monoclinic FeAsS (space group P2<sub>1</sub>/c, monoclinic) by PBEsol → closest atom–atom distance 2.170 angstrom